DFT results

Within r2SCAN with spin–orbit coupling, valence-band holes in BaAgF$_{5}$ in P-1, #2 (remark: The undoped crystal's own electrons and holes change the coefficient by 10 μV/K or more up to 10¹⁸ per cm³ at 900 K, and the second set's often at heavier doping and lower temperature too. Those values hang on the gap, and on giving electrons and holes the same relaxation time. r2SCAN usually makes a gap too narrow. HSE06 gives these bands a gap of 2.98 eV) is found to have an absolute Seebeck coefficient S(T = 300 K) at doping level N = 1e+18 cm⁻³ of 741 μV/K, an absolute Seebeck coefficient S(T = 300 K) at doping level N = 1e+19 cm⁻³ of 543 μV/K, an absolute Seebeck coefficient S(T = 300 K) at doping level N = 1e+20 cm⁻³ of 345 μV/K and an absolute Seebeck coefficient S(T = 300 K) at doping level N = 1e+21 cm⁻³ of 151 μV/K.

Within HSE06 with spin–orbit coupling, CB electrons in α-BeO is found to have an absolute Seebeck coefficient S(T = 300 K) at doping level N = 1e+18 cm⁻³ of -424 μV/K, an absolute Seebeck coefficient S(T = 300 K) at doping level N = 1e+19 cm⁻³ of -232 μV/K and an absolute Seebeck coefficient S(T = 300 K) at doping level N = 1e+20 cm⁻³ of -79 μV/K.

Valence-band holes in NaYO$_{2}$ in C2/c, #15 was studied in r2SCAN with spin–orbit coupling, where its absolute Seebeck coefficient S(T = 300 K) at doping level N = 1e+18 cm⁻³ equals 734 μV/K, its absolute Seebeck coefficient S(T = 300 K) at doping level N = 1e+19 cm⁻³ equals 536 μV/K, its absolute Seebeck coefficient S(T = 300 K) at doping level N = 1e+20 cm⁻³ equals 343 μV/K and its absolute Seebeck coefficient S(T = 300 K) at doping level N = 1e+21 cm⁻³ equals 173 μV/K.

Holes in Ba5Se4S in Immm was studied in r2SCAN with spin–orbit coupling, where its absolute Seebeck coefficient S(T = 300 K) at doping level N = 1e+18 cm⁻³ equals 549 μV/K, its absolute Seebeck coefficient S(T = 300 K) at doping level N = 1e+19 cm⁻³ equals 353 μV/K, its absolute Seebeck coefficient S(T = 300 K) at doping level N = 1e+20 cm⁻³ equals 175 μV/K and its absolute Seebeck coefficient S(T = 300 K) at doping level N = 1e+21 cm⁻³ equals 74 μV/K.

Valence-band holes in YIrGe$_{2}$ in Immm, #71 was studied in r2SCAN with spin–orbit coupling (remark: The undoped crystal's own electrons and holes change the coefficient by 10 μV/K or more up to 10²¹ per cm³ at 300 K, up to 10²¹ at 600 K and up to 10²¹ at 900 K, and the second set's often at heavier doping and lower temperature too. Those values, of which some even have their sign reversed, hang on the overlap, and on giving electrons and holes the same relaxation time. HSE06 gives these bands no gap), where its absolute Seebeck coefficient S(T = 300 K) at doping level N = 1e+18 cm⁻³ equals -5 μV/K, its absolute Seebeck coefficient S(T = 300 K) at doping level N = 1e+19 cm⁻³ equals -5 μV/K, its absolute Seebeck coefficient S(T = 300 K) at doping level N = 1e+20 cm⁻³ equals -5 μV/K and its absolute Seebeck coefficient S(T = 300 K) at doping level N = 1e+21 cm⁻³ equals -8 μV/K.

CB electrons in Na$_{5}$P$_{3}$O$_{10}$ in C2/c, #15 was studied in r2SCAN with spin–orbit coupling, where its absolute Seebeck coefficient S(T = 300 K) at doping level N = 1e+18 cm⁻³ equals -408 μV/K, its absolute Seebeck coefficient S(T = 300 K) at doping level N = 1e+19 cm⁻³ equals -217 μV/K and its absolute Seebeck coefficient S(T = 300 K) at doping level N = 1e+20 cm⁻³ equals -71 μV/K.

CB electrons in BeSnN$_{2}$ in Pna2$_{1}$, #33 was studied in r2SCAN with spin–orbit coupling, where its absolute Seebeck coefficient S(T = 300 K) at doping level N = 1e+18 cm⁻³ equals -306 μV/K, its absolute Seebeck coefficient S(T = 300 K) at doping level N = 1e+19 cm⁻³ equals -131 μV/K and its absolute Seebeck coefficient S(T = 300 K) at doping level N = 1e+20 cm⁻³ equals -36 μV/K.

Valence-band holes in Ag$_{5}$SbS$_{4}$ in Cmc2$_{1}$, #36 was studied in HSE06 with spin–orbit coupling, where its absolute Seebeck coefficient S(T = 300 K) at doping level N = 1e+18 cm⁻³ equals 563 μV/K, its absolute Seebeck coefficient S(T = 300 K) at doping level N = 1e+19 cm⁻³ equals 369 μV/K, its absolute Seebeck coefficient S(T = 300 K) at doping level N = 1e+20 cm⁻³ equals 199 μV/K and its absolute Seebeck coefficient S(T = 300 K) at doping level N = 1e+21 cm⁻³ equals 59 μV/K.

Within r2SCAN with spin–orbit coupling, valence-band holes in SbAsO$_{4}$ in P2$_{1}$/m, #11 is found to have an absolute Seebeck coefficient S(T = 300 K) at doping level N = 1e+18 cm⁻³ of 641 μV/K, an absolute Seebeck coefficient S(T = 300 K) at doping level N = 1e+19 cm⁻³ of 443 μV/K, an absolute Seebeck coefficient S(T = 300 K) at doping level N = 1e+20 cm⁻³ of 255 μV/K and an absolute Seebeck coefficient S(T = 300 K) at doping level N = 1e+21 cm⁻³ of 100 μV/K.

Within r2SCAN with spin–orbit coupling, CB electrons in paraelectric SbSI in Pnma, #62 is found to have an absolute Seebeck coefficient S(T = 300 K) at doping level N = 1e+18 cm⁻³ of -534 μV/K, an absolute Seebeck coefficient S(T = 300 K) at doping level N = 1e+19 cm⁻³ of -336 μV/K, an absolute Seebeck coefficient S(T = 300 K) at doping level N = 1e+20 cm⁻³ of -148 μV/K and an absolute Seebeck coefficient S(T = 300 K) at doping level N = 1e+21 cm⁻³ of -25 μV/K.

Electrons in cubic Rb2TiF6 in Fm-3m was studied in r2SCAN with spin–orbit coupling (remark: The electrons are so heavy that they may hop rather than move in bands, which the calculation assumes), where its absolute Seebeck coefficient S(T = 300 K) at doping level N = 1e+18 cm⁻³ equals -863 μV/K, its absolute Seebeck coefficient S(T = 300 K) at doping level N = 1e+19 cm⁻³ equals -665 μV/K, its absolute Seebeck coefficient S(T = 300 K) at doping level N = 1e+20 cm⁻³ equals -466 μV/K and its absolute Seebeck coefficient S(T = 300 K) at doping level N = 1e+21 cm⁻³ equals -267 μV/K.

Within HSE06 with spin–orbit coupling, CB electrons in Mg$_{2}$CdTeSe$_{2}$ in Cmc2$_{1}$, #36 is found to have an absolute Seebeck coefficient S(T = 300 K) at doping level N = 1e+18 cm⁻³ of -276 μV/K, an absolute Seebeck coefficient S(T = 300 K) at doping level N = 1e+19 cm⁻³ of -108 μV/K and an absolute Seebeck coefficient S(T = 300 K) at doping level N = 1e+20 cm⁻³ of -28 μV/K.

Valence-band holes in Ba$_{3}$Cd$_{2}$Sb$_{4}$ in C2/m, #12 was studied in r2SCAN with spin–orbit coupling (remark: The undoped crystal's own electrons and holes change the coefficient by 10 μV/K or more up to 10²⁰ per cm³ at 300 K, up to 10²⁰ at 600 K and up to 10²¹ at 900 K, and the second set's often at heavier doping and lower temperature too. Those values, of which some even have their sign reversed, hang on the overlap, and on giving electrons and holes the same relaxation time. r2SCAN can close a real gap. HSE06 gives these bands no gap), where its absolute Seebeck coefficient S(T = 300 K) at doping level N = 1e+18 cm⁻³ equals -8 μV/K, its absolute Seebeck coefficient S(T = 300 K) at doping level N = 1e+19 cm⁻³ equals -6 μV/K, its absolute Seebeck coefficient S(T = 300 K) at doping level N = 1e+20 cm⁻³ equals 21 μV/K and its absolute Seebeck coefficient S(T = 300 K) at doping level N = 1e+21 cm⁻³ equals 12 μV/K.

Within r2SCAN with spin–orbit coupling, valence-band holes in LiSbO$_{3}$ in Pnna, #52 is found to have an absolute Seebeck coefficient S(T = 300 K) at doping level N = 1e+18 cm⁻³ of 647 μV/K, an absolute Seebeck coefficient S(T = 300 K) at doping level N = 1e+19 cm⁻³ of 449 μV/K, an absolute Seebeck coefficient S(T = 300 K) at doping level N = 1e+20 cm⁻³ of 256 μV/K and an absolute Seebeck coefficient S(T = 300 K) at doping level N = 1e+21 cm⁻³ of 93 μV/K.

Within HSE06 with spin–orbit coupling, CB electrons in Ag$_{2}$HgSiO$_{4}$ in Fmm2, #42 is found to have an absolute Seebeck coefficient S(T = 300 K) at doping level N = 1e+18 cm⁻³ of -363 μV/K, an absolute Seebeck coefficient S(T = 300 K) at doping level N = 1e+19 cm⁻³ of -176 μV/K and an absolute Seebeck coefficient S(T = 300 K) at doping level N = 1e+20 cm⁻³ of -52 μV/K.

Within r2SCAN with spin–orbit coupling, CB electrons in LaMgGa in P-62m, #189 (remark: The undoped crystal's own electrons and holes change the coefficient by 10 μV/K or more up to 10²¹ per cm³ at 300 K, up to 10²¹ at 600 K and up to 10²¹ at 900 K, and the second set's often at heavier doping and lower temperature too. Those values hang on the overlap, and on giving electrons and holes the same relaxation time. r2SCAN can close a real gap. HSE06 gives these bands no gap) is found to have an absolute Seebeck coefficient S(T = 300 K) at doping level N = 1e+18 cm⁻³ of -25 μV/K, an absolute Seebeck coefficient S(T = 300 K) at doping level N = 1e+19 cm⁻³ of -26 μV/K, an absolute Seebeck coefficient S(T = 300 K) at doping level N = 1e+20 cm⁻³ of -34 μV/K and an absolute Seebeck coefficient S(T = 300 K) at doping level N = 1e+21 cm⁻³ of -45 μV/K.

Valence-band holes in K$_{2}$BaMo$_{2}$O$_{8}$ in R-3m, #166 was studied in HSE06 with spin–orbit coupling (remark: The holes are so heavy that they may hop rather than move in bands, which the calculation assumes), where its absolute Seebeck coefficient S(T = 300 K) at doping level N = 1e+18 cm⁻³ equals 708 μV/K, its absolute Seebeck coefficient S(T = 300 K) at doping level N = 1e+19 cm⁻³ equals 510 μV/K, its absolute Seebeck coefficient S(T = 300 K) at doping level N = 1e+20 cm⁻³ equals 314 μV/K and its absolute Seebeck coefficient S(T = 300 K) at doping level N = 1e+21 cm⁻³ equals 142 μV/K.

CB electrons in Ruddlesden-Popper Sr$_{2}$HfO$_{4}$ was studied in HSE06 with spin–orbit coupling, where its absolute Seebeck coefficient S(T = 300 K) at doping level N = 1e+18 cm⁻³ equals -503 μV/K, its absolute Seebeck coefficient S(T = 300 K) at doping level N = 1e+19 cm⁻³ equals -307 μV/K, its absolute Seebeck coefficient S(T = 300 K) at doping level N = 1e+20 cm⁻³ equals -126 μV/K and its absolute Seebeck coefficient S(T = 300 K) at doping level N = 1e+21 cm⁻³ equals -24 μV/K.

Within HSE, electrons in TmMgSn in I4/mmm is found to have an absolute Seebeck coefficient S(T = 300 K) at doping level N = 1e+18 cm⁻³ of 0 μV/K, an absolute Seebeck coefficient S(T = 300 K) at doping level N = 1e+19 cm⁻³ of 0 μV/K, an absolute Seebeck coefficient S(T = 300 K) at doping level N = 1e+20 cm⁻³ of 0 μV/K and an absolute Seebeck coefficient S(T = 300 K) at doping level N = 1e+21 cm⁻³ of -4 μV/K.

Within r2SCAN with spin–orbit coupling, CB electrons in LiSrSb in Pnma, #62 (remark: The undoped crystal's own electrons and holes change the coefficient by 10 μV/K or more up to 10¹⁸ per cm³ at 900 K, and the second set's often at heavier doping and lower temperature too. Those values hang on the gap, and on giving electrons and holes the same relaxation time. r2SCAN usually makes a gap too narrow. HSE06 gives these bands a gap of 1.01 eV) is found to have an absolute Seebeck coefficient S(T = 300 K) at doping level N = 1e+18 cm⁻³ of -438 μV/K, an absolute Seebeck coefficient S(T = 300 K) at doping level N = 1e+19 cm⁻³ of -247 μV/K, an absolute Seebeck coefficient S(T = 300 K) at doping level N = 1e+20 cm⁻³ of -112 μV/K and an absolute Seebeck coefficient S(T = 300 K) at doping level N = 1e+21 cm⁻³ of -40 μV/K.

CB electrons in MgV$_{2}$O$_{6}$ in C2/c, #15 was studied in r2SCAN with spin–orbit coupling (remark: The electrons are so heavy that they may hop rather than move in bands, which the calculation assumes), where its absolute Seebeck coefficient S(T = 300 K) at doping level N = 1e+18 cm⁻³ equals -774 μV/K, its absolute Seebeck coefficient S(T = 300 K) at doping level N = 1e+19 cm⁻³ equals -576 μV/K, its absolute Seebeck coefficient S(T = 300 K) at doping level N = 1e+20 cm⁻³ equals -378 μV/K and its absolute Seebeck coefficient S(T = 300 K) at doping level N = 1e+21 cm⁻³ equals -184 μV/K.

Within HSE06 with spin–orbit coupling, valence-band holes in vacancy-ordered double perovskite Rb$_{2}$SnBr$_{6}$ in Fm-3m, #225 is found to have an absolute Seebeck coefficient S(T = 300 K) at doping level N = 1e+18 cm⁻³ of 596 μV/K, an absolute Seebeck coefficient S(T = 300 K) at doping level N = 1e+19 cm⁻³ of 400 μV/K, an absolute Seebeck coefficient S(T = 300 K) at doping level N = 1e+20 cm⁻³ of 217 μV/K and an absolute Seebeck coefficient S(T = 300 K) at doping level N = 1e+21 cm⁻³ of 96 μV/K.

Valence-band holes in Ba$_{8}$As$_{5}$F in I-4, #82 was studied in r2SCAN with spin–orbit coupling (remark: The undoped crystal's own electrons and holes change the coefficient by 10 μV/K or more up to 10¹⁸ per cm³ at 900 K, and the second set's often at heavier doping and lower temperature too. Those values hang on the gap, and on giving electrons and holes the same relaxation time. r2SCAN usually makes a gap too narrow. HSE06 gives these bands a gap of 1.40 eV), where its absolute Seebeck coefficient S(T = 300 K) at doping level N = 1e+18 cm⁻³ equals 514 μV/K, its absolute Seebeck coefficient S(T = 300 K) at doping level N = 1e+19 cm⁻³ equals 319 μV/K, its absolute Seebeck coefficient S(T = 300 K) at doping level N = 1e+20 cm⁻³ equals 148 μV/K and its absolute Seebeck coefficient S(T = 300 K) at doping level N = 1e+21 cm⁻³ equals 43 μV/K.

Within HSE06 with spin–orbit coupling, electrons in NaZnP in P4/nmm is found to have an absolute Seebeck coefficient S(T = 300 K) at doping level N = 1e+18 cm⁻³ of -400 μV/K, an absolute Seebeck coefficient S(T = 300 K) at doping level N = 1e+19 cm⁻³ of -212 μV/K, an absolute Seebeck coefficient S(T = 300 K) at doping level N = 1e+20 cm⁻³ of -76 μV/K and an absolute Seebeck coefficient S(T = 300 K) at doping level N = 1e+21 cm⁻³ of -48 μV/K.

Within r2SCAN with spin–orbit coupling, holes in CaBi4S7 in Cm (remark: The undoped crystal's own electrons and holes change the coefficient by 10 μV/K or more up to 10¹⁹ per cm³ at 900 K, and the second set's often at heavier doping and lower temperature too. Those values, of which some even have their sign reversed, hang on the gap, and on giving electrons and holes the same relaxation time. r2SCAN usually makes a gap too narrow. HSE06 gives these bands a gap of 1.00 eV) is found to have an absolute Seebeck coefficient S(T = 300 K) at doping level N = 1e+18 cm⁻³ of 416 μV/K, an absolute Seebeck coefficient S(T = 300 K) at doping level N = 1e+19 cm⁻³ of 233 μV/K, an absolute Seebeck coefficient S(T = 300 K) at doping level N = 1e+20 cm⁻³ of 132 μV/K and an absolute Seebeck coefficient S(T = 300 K) at doping level N = 1e+21 cm⁻³ of 70 μV/K.

CB electrons in ordered CdTe$_{0.25}$Se$_{0.75}$ in Pmm2, #25 was studied in HSE06 with spin–orbit coupling, where its absolute Seebeck coefficient S(T = 300 K) at doping level N = 1e+18 cm⁻³ equals -213 μV/K and its absolute Seebeck coefficient S(T = 300 K) at doping level N = 1e+19 cm⁻³ equals -71 μV/K.

Within HSE06 with spin–orbit coupling, CB electrons in CuGaTeSe in I2$_{1}$2$_{1}$2$_{1}$, #24 is found to have an absolute Seebeck coefficient S(T = 300 K) at doping level N = 1e+18 cm⁻³ of -223 μV/K, an absolute Seebeck coefficient S(T = 300 K) at doping level N = 1e+19 cm⁻³ of -78 μV/K and an absolute Seebeck coefficient S(T = 300 K) at doping level N = 1e+20 cm⁻³ of -50 μV/K.

Valence-band holes in MgGa$_{2}$SiAs$_{4}$ in I-42m, #121 was studied in HSE06 with spin–orbit coupling, where its absolute Seebeck coefficient S(T = 300 K) at doping level N = 1e+18 cm⁻³ equals 427 μV/K, its absolute Seebeck coefficient S(T = 300 K) at doping level N = 1e+19 cm⁻³ equals 250 μV/K, its absolute Seebeck coefficient S(T = 300 K) at doping level N = 1e+20 cm⁻³ equals 120 μV/K and its absolute Seebeck coefficient S(T = 300 K) at doping level N = 1e+21 cm⁻³ equals 45 μV/K.

CB electrons in CaMg$_{2}$N$_{2}$ in P-3m1, #164 was studied in HSE06 with spin–orbit coupling, where its absolute Seebeck coefficient S(T = 300 K) at doping level N = 1e+18 cm⁻³ equals -312 μV/K, its absolute Seebeck coefficient S(T = 300 K) at doping level N = 1e+19 cm⁻³ equals -135 μV/K and its absolute Seebeck coefficient S(T = 300 K) at doping level N = 1e+20 cm⁻³ equals -45 μV/K.

Valence-band holes in MgSc$_{2}$HfN$_{4}$ in P2/m, #10 was studied in HSE06 with spin–orbit coupling, where its absolute Seebeck coefficient S(T = 300 K) at doping level N = 1e+18 cm⁻³ equals 468 μV/K, its absolute Seebeck coefficient S(T = 300 K) at doping level N = 1e+19 cm⁻³ equals 279 μV/K, its absolute Seebeck coefficient S(T = 300 K) at doping level N = 1e+20 cm⁻³ equals 133 μV/K and its absolute Seebeck coefficient S(T = 300 K) at doping level N = 1e+21 cm⁻³ equals 46 μV/K.

Within r2SCAN with spin–orbit coupling, CB electrons in Sr(ClO$_{3}$)$_{2}$ in Fdd2, #43 is found to have an absolute Seebeck coefficient S(T = 300 K) at doping level N = 1e+18 cm⁻³ of -654 μV/K, an absolute Seebeck coefficient S(T = 300 K) at doping level N = 1e+19 cm⁻³ of -456 μV/K, an absolute Seebeck coefficient S(T = 300 K) at doping level N = 1e+20 cm⁻³ of -263 μV/K and an absolute Seebeck coefficient S(T = 300 K) at doping level N = 1e+21 cm⁻³ of -100 μV/K.

Holes in MgZnO2 in Pmc21 was studied in HSE06 with spin–orbit coupling, where its absolute Seebeck coefficient S(T = 300 K) at doping level N = 1e+18 cm⁻³ equals 718 μV/K, its absolute Seebeck coefficient S(T = 300 K) at doping level N = 1e+19 cm⁻³ equals 520 μV/K, its absolute Seebeck coefficient S(T = 300 K) at doping level N = 1e+20 cm⁻³ equals 323 μV/K and its absolute Seebeck coefficient S(T = 300 K) at doping level N = 1e+21 cm⁻³ equals 141 μV/K.